SnTe5(111) (P2/m, #10) | r2SCAN | WF: 4.80 eV